Computed values

| formula | case | theory | remark | result |
|---|---|---|---|---|
| thermal ALD of Al3Ti on Al-terminated Al3Ti(110) from Ti(N(CH3)2)2Cl2, then AlCl3, then H2 | doses: 10 Pa for 2 s then 100 Pa for 10 s then 100 Pa for 10 s, with 5 s purges | a mean-field microkinetic model on RPBE//rev-vdW-DF2 (worse than guessing on published processes) | this model missed its lab check; growth from the precursor alone may be false; the model has no sink for the precursor's carbon, so any that stays limits growth; saturation is unsure, as dense layers rebuild the surface; no growth of Al3Ti; that may be false, as this functional puts deposition too far uphill | net Al growth per cycle (100 °C) 0.00 atoms/nm²; net Ti growth per cycle (100 °C) 0.00 atoms/nm²; net Al growth per cycle (200 °C) -0.10 atoms/nm²; net Ti growth per cycle (200 °C) -0.035 atoms/nm² |
| three-pulse thermal ALD process for CoAl with CoCl2 first, Al(CH3)3 second and H2 third on Al- and Co-co-terminated CoAl(110) | doses: 10 Pa for 2 s then 100 Pa for 10 s then 100 Pa for 10 s, with 5 s purges | a mean-field microkinetic model on RPBE//rev-vdW-DF2 (worse than guessing on published processes) | this model missed its lab check; growth from the precursor alone may be false; self-limited growth, off the film's composition | net Al growth per cycle (400 °C) 1.5 atoms/nm²; net Co growth per cycle (400 °C) 6.5 atoms/nm² |